Simulation summary

* IrY deposited on a-HfSiO$_{4}$: r2SCAN with HSE06 band edges (remark: a learned potential made the glass; doubtful) E$_{F}$ − E$_{v}$ at the interface 5.06 eV
* Fm-3m Cu(100) on Cmcm InVO4(011): r2SCAN+rVV10 shortest nearest-neighbor distance across the interface 1.92 Å, interface dipole Δ -0.790 eV
* film of cubic BaF$_{2}$ (110) on cubic InP (100), fit 4: r2SCAN+rVV10 work of separation per unit area 0.408 J m⁻², shortest nearest-neighbor distance across the interface 2.26 Å, interface dipole Δ -1.76 eV
* orthorhombic SiSe$_{2}$ (010) on top of hexagonal MoTe$_{2}$ (0001): r2SCAN+rVV10 with HSE06 band edges ΔE$_{v}$ (SiSe$_{2}$ relative to MoTe$_{2}$) -1.22 eV, ΔE$_{c}$ (SiSe$_{2}$ relative to MoTe$_{2}$) 0.232 eV